First-principles data

compound & functional & remark & E$_{TS}$ − E$_{IS}$, with the reactants adsorbed separately as the initial state [eV] \\
\hline
the reaction cyclo[C(C(C)(CH3))CHCC(CH2)CHCH]* + O* → cyclo[C(C(C)(CH3))CCC(CH2)CHCH]* + OH* on Ru(0001) & optB88-vdW//rev-vdW-DF2 & the same calculation in rev-vdW-DF2 missed its lab check; the barrier may be too low, as DFT didn't follow the whole path & 1.81 \\